DFT results

SrMn2P2 (No. 139) (temperature: 300) was studied in HSE06, where its share of the heat-carrying phonons' scattering that is by four-phonon collisions at 300 K by the Boltzmann equation in HSE06 equals 16.0 % and its free path beyond which half of the heat is carried at 300 K by the Boltzmann equation in HSE06 equals 8.5 nm.

Zn4B6O13 (No. 217) (temperature: 300) was studied in HSE06, where its share of the heat-carrying phonons' scattering that is by four-phonon collisions at 300 K by the Boltzmann equation in HSE06 equals 4.0 %.

AgV2O6 (No. 2) (temperature: 300) was studied in HSE06, where its share of the heat-carrying phonons' scattering that is by four-phonon collisions at 300 K by the Boltzmann equation in HSE06 equals 23.5 % and its free path beyond which half of the heat is carried at 300 K by the Boltzmann equation in HSE06 equals 5.8 nm.

Within HSE06, CuV2O6 (No. 2) (temperature: 300) is found to have a share of the heat-carrying phonons' scattering that is by four-phonon collisions at 300 K by the Boltzmann equation in HSE06 of 23.6 % and a free path beyond which half of the heat is carried at 300 K by the Boltzmann equation in HSE06 of 4.0 nm.

Y4C2F (No. 166) (temperature: 300) was studied in HSE06+D3, where its share of the heat-carrying phonons' scattering that is by four-phonon collisions at 300 K by the Boltzmann equation in HSE06 equals 15.9 % and its free path beyond which half of the heat is carried at 300 K by the Boltzmann equation in HSE06 equals 12.8 nm.

SrSb (No. 189) (temperature: 300) was studied in HSE06, where its share of the heat-carrying phonons' scattering that is by four-phonon collisions at 300 K by the Boltzmann equation in HSE06 equals 6.9 % and its free path beyond which half of the heat is carried at 300 K by the Boltzmann equation in HSE06 equals 28.5 nm.

Within HSE06, La4AuTe3 (No. 221) (temperature: 300) is found to have a share of the heat-carrying phonons' scattering that is by four-phonon collisions at 300 K by the Boltzmann equation in HSE06 of 26.7 % and a free path beyond which half of the heat is carried at 300 K by the Boltzmann equation in HSE06 of 22.4 nm.

Within HSE06+D3, BaSn2P2 (No. 166) (temperature: 300) is found to have a share of the heat-carrying phonons' scattering that is by four-phonon collisions at 300 K by the Boltzmann equation in HSE06 of 18.5 % and a free path beyond which half of the heat is carried at 300 K by the Boltzmann equation in HSE06 of 38.1 nm.